DFT results

CsGeBiI6 (P-31c)
functional: RS-DDH+SOC
theoretical band gap: 2.81 eV

K2InBiCl6 (R3)
functional: hybrid DFT (HSE06)
theoretical band gap: 3.29 eV

C22H18N4O6S2 (P2_1/c), uniaxially strained by +1% along [100]
functional: DFT (LDA)
hole mass (harmonic mean over directions): 5.385 m_e

Al4Ga2P3Sb3 (Pmm2)
functional: DFT-PBEsol
volume: 24.4 Å³ per atom

CaIn2Sb (P4/mmm), at 3 GPa
functional: mBEEF
volume: 25.1 Å³ per atom

V5Mo (P-3m1)
functional: DFT-PBEsol
elastic constant C33: 248.2 GPa
elastic constant C44: 71.38 GPa
Poisson's ratio (Hill average): 0.395
longitudinal speed of sound in a polycrystal: 6.141 km/s
transverse speed of sound in a polycrystal: 2.564 km/s
elastic Debye temperature: 364.4 K

Al4PSb3 (R3m)
functional: DFT (r2SCAN)
lattice constant a: 4.246 Å
lattice constant c: 41.72 Å
density: 3.856 g/cm³
mean distance to the nearest neighbour: 2.556 Å

lithium cadmium gallium sulfide LiCd2GaS4 (I-4)
functional: DFT (r2SCAN)
volume: 22.5 Å³ per atom

lanthanum cobalt boride LaCo4B (P6/mmm), FM state
functional: DFT-PBEsol
net moment: 0.56 μB per atom
experiment: LaCo4B (CeCo4B type, P6/mmm): saturation moment per atom = 0.533 μB

V2Co2Se3S3 (Pm)
functional: MACE-MPA-0 (machine-learned potential)
energy of formation: -0.58 eV per atom

intermetallic LuNiPb (P6_3mc), at p = 2 GPa
functional: DFT (r2SCAN)
volume: 20.1 Å³ per atom

iron boride FeB (P-6m2)
functional: hybrid DFT (HSE06)
theoretical band gap: 0.00 eV
experiment: FeB (Pnma): band gap = 0 eV (a metal, no gap)